Computed values

Task: estimate the DFT-PBEsol result for AgCrSeTe (11-20) (R3m, rhombohedral) (5.6 Å thick) (remark: doubtful: it includes the strain energy of another functional's geometry).
Answer: surface formation energy 0.6 J/m²

Task: estimate the DFT (r2SCAN) result for the (110) surface of CoNiSi2 (Pmm2) (4.3 Å film) (remark: doubtful: it includes the strain energy of another functional's geometry).
Answer: surface formation energy 1.4 J/m²

Task: estimate the PET-OMat-S (machine-learned potential) result for Sn2S3Se (110) (Imm2, orthorhombic) (15.7 Å thick).
Answer: surface formation energy 0.3 J/m²

Q: What does PBE+D3 give for LiBaGaP2 (100) (I-4m2, tetragonal) (4.0 Å thick) (remark: doubtful: it includes the strain energy of another functional's geometry)?
A: The surface formation energy is 0.8 J/m².

Task: estimate the DFT-PBE result for the (11-20) surface of Al2CS (R-3m) (8.0 Å film).
Answer: surface formation energy 1.5 J/m²

Q: What does DFT-PBEsol give for the (110) surface of Cu (Fm-3m) (19.3 Å film) (remark: doubtful: it includes the strain energy of another functional's geometry)?
A: The surface formation energy is 1.8 J/m².
Experimentally, Cu (Fm-3m) has a mean surface energy of 1.725 J/m² (crystal-vapour).

Task: estimate the bond-order (force field) result for hexagonal CdTe (11-20) (11.6 Å thick).
Answer: surface formation energy 0.6 J/m²

Q: What does PET-OMAD-S (machine-learned potential) give for LiAgCl2 (110) (P4/mmm, tetragonal) (8.0 Å thick)?
A: The surface formation energy is 0.2 J/m².

Task: estimate the EAM (force field) result for AuAg6 (11-20) (R-3, rhombohedral) (3.8 Å thick).
Answer: surface formation energy 1.2 J/m²

Task: estimate the PET-OMat-S (machine-learned potential) result for zinc-blende CdSe (110) (12.9 Å thick).
Answer: surface formation energy 0.3 J/m²

Task: estimate the DFT-PBE result for the (11-20) surface of Ga2NP (P3m1) (3.6 Å film).
Answer: surface formation energy 0.2 J/m²

Task: estimate the PET-MAD-S 1.6 (machine-learned potential) result for orthorhombic PbCl2 (100) (7.5 Å thick).
Answer: surface formation energy 0.5 J/m²

Task: estimate the DFT-PBE result for ZrTi2N3 (10-10) (P-3m1, trigonal) (10.7 Å thick).
Answer: surface formation energy 2.5 J/m²

Task: estimate the DFT-PBEsol result for the (001) surface of rock-salt LiCl (Fm-3m) (10.1 Å film).
Answer: surface formation energy 0.2 J/m²

Q: What does MACE-MPA-0 (machine-learned potential) give for Ti2V2CN (100) (C2/m, monoclinic) (6.8 Å thick)?
A: The surface formation energy is 2.4 J/m².

Task: estimate the MACE-MPA-0 (machine-learned potential) result for CoNi2Si6 (001) (Immm, orthorhombic) (22.7 Å thick).
Answer: surface formation energy 1.3 J/m²

Task: estimate the MACE-MPA-0 (machine-learned potential) result for L12 PtNi3 (111) (Pm-3m, cubic) (6.2 Å thick).
Answer: surface formation energy 1.8 J/m²

Q: What does MACE-MPA-0 (machine-learned potential) give for TiP-type HfAs (11-20) (P6_3/mmc, hexagonal) (7.5 Å thick)?
A: The surface formation energy is 1.3 J/m².

Q: What does optB88-vdW give for AgNiAl (110) (I4mm, tetragonal) (6.4 Å thick) (remark: doubtful: it includes the strain energy of another functional's geometry)?
A: The surface formation energy is 1.4 J/m².

Task: estimate the DFT (r2SCAN) result for the (11-20) surface of 2H-ScCuO2 (P63/mmc) (8.0 Å film).
Answer: surface formation energy 1.2 J/m²

Task: estimate the DFT (LDA) result for CsPbBr3 (010) (Pnma, orthorhombic) (6.7 Å thick).
Answer: surface formation energy 0.3 J/m²

Q: What does DFT-PBE give for HfZrS4 (010) (P2_1/c, monoclinic) (12.5 Å thick) (remark: doubtful: it includes the strain energy of another functional's geometry)?
A: The surface formation energy is 0.4 J/m².

Task: estimate the Stillinger-Weber (force field) result for the (11-20) surface of Cd5S4Se (R3m) (8.3 Å film).
Answer: surface formation energy 0.9 J/m²

Q: What does DFT-PBE give for HfZrO4 (010) (Cmmm, orthorhombic) (10.4 Å thick)?
A: The surface formation energy is 1.1 J/m².